BaHgSe2 [Pmc21, No. 26], Cl_Se defect (site 4 of 4), 1/16 substitution by GGA-PBEsol (remark: doubtful) -> M_tot per cell 0.329 μ_B, maximum spin magnetic moment on a single atom 0.043 μ_B
Fr2TlRhF6 [Fm-3m, No. 225], Zn_Tl defect, 1/4 substitution by GGA-PBEsol (remark: doubtful: the moment doesn't fit the electron count, so bands are partly filled on this k-mesh) -> M_tot per cell 0.741 μ_B, maximum spin magnetic moment on a single atom 0.298 μ_B
CuFe4NiO8 [C2/m], Mn substituting for Fe (4-fold site), 25% Mn by AM05 (remark: doubtful: the moment doesn't fit the electron count, so bands are partly filled on this k-mesh) -> M_tot per cell 12.35 μ_B, maximum spin magnetic moment on a single atom 3.719 μ_B
NiBi2PtO6 [R3, No. 146], neutral H_i defect, cell size N_atoms = 30 by BEEF-vdW -> M_tot per cell 5.001 μ_B, maximum spin magnetic moment on a single atom 1.497 μ_B
Na2LaTlI6 [R3, No. 146], neutral V_I defect (site 2 of 2), cell size N_atoms = 30 by GGA-PBEsol -> M_tot per cell 1 μ_B, maximum spin magnetic moment on a single atom 0.192 μ_B
CuBC4N4 [P-43m], Hg substituting for B, 1 in 4 by mBEEF -> M_tot per cell 1 μ_B, maximum spin magnetic moment on a single atom 0.214 μ_B
BaWN3 [P1, No. 1], C_N defect (site 6 of 6), 16.7% C substitution by WC (remark: doubtful: the moment doesn't fit the electron count, so bands are partly filled on this k-mesh) -> M_tot per cell 0.781 μ_B, maximum spin magnetic moment on a single atom 0.199 μ_B
Ag3CuF8 [R-3m, No. 166], neutral V_F defect (2-fold site), cell size N_atoms = 24 by r²SCAN (remark: doubtful: the moment doesn't fit the electron count, so bands are partly filled on this k-mesh) -> M_tot per cell 0.895 μ_B, maximum spin magnetic moment on a single atom 1.076 μ_B
Cs7Fe4F15 [P21/c], Al substituting for Fe (site 1 of 2), 1 in 8 by r²SCAN -> M_tot per cell 27 μ_B, maximum spin magnetic moment on a single atom 3.521 μ_B
GeSe, Al_Ge defect in a sheet, 11.1% Al substitution by GGA-PBEsol (remark: doubtful) -> M_tot per cell 0.500 μ_B, maximum spin magnetic moment on a single atom 0.034 μ_B
IrRh3 [I4/mmm, No. 139], Mn_Rh defect (site 1 of 2), 1/24 substitution by GGA-PBEsol (remark: doubtful) -> M_tot per cell 3.123 μ_B
Hf2SnS5Se [P3m1, No. 156], Br_Se defect, 1/4 substitution by rev-vdW-DF2 (remark: doubtful) -> M_tot per cell 0.240 μ_B, maximum spin magnetic moment on a single atom 0.036 μ_B